DFT results

When Ir at the Cu(111)/bcc Ta(110) coincidence interface (lowest-energy site, 1 solute atom per 0.78 nm², 14:10 coincidence of surface unit cells, 10.2° in-plane rotation, Ta strained by 3.1% and -2.7%) is calculated with r2SCAN (remark: an idealized interface, with no sites tried inside the Ta), the distance between the iridium solute and its closest tantalum neighbor is 2.55 Å, the distance between the iridium solute and its closest copper neighbor is 2.55 Å, the Bader charge of the iridium solute is -1.13 e and the iridium solute atomic volume from Voronoi analysis is 13.6 Å^3.